RPBE//r²SCAN+rVV10 gives the ligand transfer F* + TiCl4 → Cl* + TiFCl3, which hands Cl to a top Hf atom (originally bonded to 5 F and 3 O) on fluorinated m-HfO$_2$($\bar{1}$11) with 18.3 F/nm² (1.31 nm² cell) (remark: not checked against measurements; the starting site has a lower form; the surface is metastable, as it has a lower form) an energy of the most strongly bound state found (relative to the separated reactants) of 0.69 eV.
RPBE//r²SCAN+rVV10 predicts that the ligand transfer F* + BBr3 → Br* + BFBr2, which hands Br to a top Al atom (originally bonded to 6 F) on 6-coordinate surface site on α-AlF$_3$(01$\bar{1}$2) (1.92 nm² cell) (remark: not checked against measurements) has an energy of the most strongly bound state found (relative to the separated reactants) of -0.11 eV and a reaction energy (from the most strongly bound state found to the separated products) of -0.02 eV.
RPBE//r²SCAN+rVV10 gives the ligand transfer F* + SiHCl(CH3)2 → Cl* + SiHF(CH3)2, which hands Cl to a top Sc atom (originally bonded to 5 F) on fivefold site on the (100) surface of ScF$_3$ (1.62 nm² cell) (remark: not checked against measurements) an energy of the most strongly bound state found (relative to the separated reactants) of -0.49 eV and a reaction energy (from the most strongly bound state found to the separated products) of 0.48 eV.
r²SCAN+rVV10 gives the ligand transfer F* + AlCl3 → Cl* + AlFCl2, which hands Cl to a top Al atom (originally bonded to 4 F and 2 O) on amorphous AlOF (1.39 nm² cell) (remark: not checked against measurements; one site of one small amorphous model; the starting site has a lower form) an energy of the most strongly bound state found (relative to the separated reactants) of -2.35 eV and a reaction energy (from the most strongly bound state found to the separated products) of 2.45 eV.
ωB97M-V//r²SCAN+rVV10 gives the ligand transfer F* + SiF2Cl2 → Cl* + SiF3Cl, which hands Cl to a top La atom (originally bonded to 9 F) on LaF$_3$ surface with (0001) orientation (1.33 nm² cell) (remark: not checked against measurements) an energy of the most strongly bound state found (relative to the separated reactants) of -1.62 eV.
RPBE//r²SCAN+rVV10 gives the ligand transfer F* + HCl → Cl* + HF, which hands Cl to a top Ca atom (originally bonded to 7 F) on CaF$_2$ surface with (111) orientation (1.52 nm² cell) (remark: not checked against measurements) an energy of the most strongly bound state found (relative to the separated reactants) of -0.33 eV and a reaction energy (from the most strongly bound state found to the separated products) of 0.34 eV.
r²SCAN+rVV10 gives the ligand transfer F* + AlCl3 → Cl* + AlFCl2, which hands Cl to a top Ga atom (originally bonded to 5 F) on fivefold site on the (01$\bar{1}$2) surface of GaF$_3$ (2.01 nm² cell) (remark: not checked against measurements) an energy of the most strongly bound state found (relative to the separated reactants) of -3.13 eV.
rev-vdW-DF2//r²SCAN+rVV10 gives the ligand transfer F* + Ga(CH3)3 → CH3* + GaF(CH3)2, which hands CH3 to a top Hf atom (originally bonded to 6 F) on amorphous-phase HfF$_4$ (1.39 nm² cell) (remark: not checked against measurements; one site of one small amorphous model) an energy of the most strongly bound state found (relative to the separated reactants) of -0.76 eV and a reaction energy (from the most strongly bound state found to the separated products) of 1.65 eV.
HSE06-D3(BJ)//r²SCAN+rVV10 gives the ligand transfer F* + Ga(CH3)3 → CH3* + GaF(CH3)2, which hands CH3 to a top Zr atom (originally bonded to 6 F) on β-ZrF$_4$ (100) facet (1.54 nm² cell) (remark: not checked against measurements) an energy of the most strongly bound state found (relative to the separated reactants) of -1.04 eV and a reaction energy (from the most strongly bound state found to the separated products) of 2.02 eV.
RPBE//r²SCAN+rVV10 predicts that the ligand transfer F* + SiCl3(CH3) → Cl* + SiFCl2(CH3), which hands Cl to a top Al atom (originally bonded to 2 O and 2 F) on fluorinated α-Al$_2$O$_3$ (0001) surface with an F coverage of 10.2 nm⁻² (1.37 nm² cell) (remark: not checked against measurements; the starting site has a lower form) has an energy of the most strongly bound state found (relative to the separated reactants) of 0.05 eV and a reaction energy (from the most strongly bound state found to the separated products) of -0.24 eV.
r²SCAN+rVV10 gives the ligand transfer F* + Ga(CH3)3 → CH3* + GaF(CH3)2, which hands CH3 to a top Zn atom (originally bonded to 4 F and 1 O) on fluorinated wurtzite ZnO(10-10), with 11.9 F per nm² (1.34 nm² cell) (remark: not checked against measurements; the surface is metastable, as it has a lower form) an energy of the most strongly bound state found (relative to the separated reactants) of -1.62 eV and a reaction energy (from the most strongly bound state found to the separated products) of 1.85 eV.
ωB97M-V//r²SCAN+rVV10 predicts that the ligand transfer F* + AlCl(CH3)2 → Cl* + AlF(CH3)2, which hands Cl to a top In atom (originally bonded to 6 F; already with 1 Cl in place of as many F) on InF$_3$ surface with (01$\bar{1}$2) orientation (1.17 nm² cell) (remark: not checked against measurements) has an energy of the most strongly bound state found (relative to the separated reactants) of -2.60 eV.
HSE06-D3(BJ)//r²SCAN+rVV10 predicts that the ligand transfer F* + SnCl4 → Cl* + SnFCl3, which hands Cl to a top Ga atom (originally bonded to 3 F and 2 O) on fluorinated β-Ga2O3(010), with 11.6 F per nm² (1.37 nm² cell) (remark: not checked against measurements; the surface is metastable, as it has a lower form) has an energy of the most strongly bound state found (relative to the separated reactants) of -1.79 eV and a reaction energy (from the most strongly bound state found to the separated products) of 1.68 eV.